Calculated properties

| formula | symmetry | case | functional | remark | result |
|---|---|---|---|---|---|
| gaseous AlO(OH) | - | name: hydroxooxoaluminium | ωB97X-D3(BJ) | - | harmonic frequency ω_1 (of 6 modes, lowest first) 214 cm⁻¹; harmonic frequency ω_2 (of 6 modes, lowest first) 227 cm⁻¹; harmonic frequency ω_3 (of 6 modes, lowest first) 463 cm⁻¹; harmonic frequency ω_4 (of 6 modes, lowest first) 790 cm⁻¹; harmonic frequency ω_5 (of 6 modes, lowest first) 1201 cm⁻¹; harmonic frequency ω_6 (of 6 modes, lowest first) 3998 cm⁻¹ |
| amorphous SiO₂ with a surface OH density of 4.1 nm⁻² | - | band of the Si-C stretch of CH2 bonded to C and Si (mixed with the skeletal bend at Si bonded to C, two Cl and O; one mode per cell) at the reacting site after the step O-H* + Si(nPr)Cl3 → O-Si(nPr)Cl2* + HCl, supercell cross-section 1.5 nm² | DFT-PBEsol | such values missed their lab check in r2SCAN+rVV10; one small patch, and a learned potential made the glass; the product may have lower forms | harmonic normal-mode frequency 760 cm⁻¹ |
| cubic BAs | F-43m | interstitial H next to interstitial H, charge 0, C3v symmetry, local vibrational mode: the 2nd highest of 6, mainly a stretch of As-H | DFT (r2SCAN) | the cell may be too small | mode frequency (harmonic) 2149 cm⁻¹; ω_harm (64-site cell, 1 k-point) 2126 cm⁻¹; harmonic wavenumber with deuterium substituted for both of the defect's hydrogen atoms 1529 cm⁻¹ |
| monoclinic HfO₂ | No. 14 | Sn_Hf–Hᵢ pair, charge -1, C1 symmetry, local vibrational mode: the 2nd highest of 3 | HSE06 at r2SCAN's lattice | - | mode frequency (harmonic) 1373 cm⁻¹ |
| c-Si | - | Cᵢ–Hᵢ pair, charge -1, C1 symmetry, local vibrational mode: the 3rd highest of 6, a bend or wag of H across its bond to C | PBEsol at r2SCAN's lattice | - | ω_harm (64-site cell, 1 k-point) 886 cm⁻¹ |
| hydroxylated tetragonal SrTiO3(001), SrO-ended, with 3.3 OH that bridge two Sr and 3.3 lattice OH per nm² | - | band of the bend of OH bonded to two Sr (mixed with the skeletal bend at OH bonded to two Sr and Ti; 5 modes per cell), 1.2 nm² cell | rev-vdW-DF2 | such values missed their lab check in r2SCAN+rVV10; the real surface's full reconstruction is left out | harmonic band position averaged over modes with intensities as weights 471 cm⁻¹ |
| monoclinic ZrO2 | P21/c | Si on Zr's site, charge 0, C1 symmetry, local vibrational mode: the highest of 3, mainly a stretch of O-Si | HSE06 at r2SCAN's lattice | its lab check passed, but had no case like this; the structure may be metastable in r2SCAN | mode frequency (harmonic) 919 cm⁻¹ |
| gaseous SiCl3 | - | name: silicon trichloride | ωB97X-D3(BJ) | - | harmonic frequency ω_1 (of 6 modes, lowest first) 166 cm⁻¹; harmonic frequency ω_2 (of 6 modes, lowest first) 166 cm⁻¹; harmonic frequency ω_3 (of 6 modes, lowest first) 243 cm⁻¹; harmonic frequency ω_4 (of 6 modes, lowest first) 487 cm⁻¹; harmonic frequency ω_5 (of 6 modes, lowest first) 601 cm⁻¹; harmonic frequency ω_6 (of 6 modes, lowest first) 601 cm⁻¹ |
| GaN(0001) surface with 75% of the surface Ga sites terminated by NH₂ and 25% by NH₃ | - | band of the scissor of NH2 bonded to Ga (the 3rd highest in wavenumber of 4 such; 2 modes per cell), supercell cross-section 1.0 nm² | DFT-PBEsol | the slab has an unscreened polarization field | harmonic band position averaged over modes with intensities as weights 1503 cm⁻¹ |
| clean Ru(0001) | - | band of the skeletal bend at C bonded to two C and N (mixed with the skeletal bend at CH bonded to two C and Ru; the 2nd highest in wavenumber of 3 such; one mode per cell) at the reacting site after the step aniline → NHPh* + H* (aniline dissociates at a bond to H), supercell cross-section 1.0 nm² | DFT-PBEsol | such values missed their lab check in r2SCAN+rVV10; the product may have lower forms | harmonic normal-mode frequency 488 cm⁻¹ |
| gaseous SeHI⁺ | - | doublet, cation of: hydridoiodoselenium | ωB97X-D3(BJ) | - | harmonic frequency ω_1 (of 3 modes, lowest first) 324 cm⁻¹; harmonic frequency ω_2 (of 3 modes, lowest first) 772 cm⁻¹; harmonic frequency ω_3 (of 3 modes, lowest first) 2436 cm⁻¹ |
| surface-hydroxylated α-Al₂O₃(1-102) with both non-bridging (4.1 nm⁻²) and bridging (4.1 nm⁻²) OH | - | band of the bend of OH bonded to three Al (the higher in wavenumber of 2 such; 5 modes per cell), supercell cross-section 1.2 nm² | r2SCAN+rVV10 | such values missed their lab check in r2SCAN+rVV10 | harmonic band position averaged over modes with intensities as weights 1239 cm⁻¹; harmonic band position after H → D exchange 912 cm⁻¹ |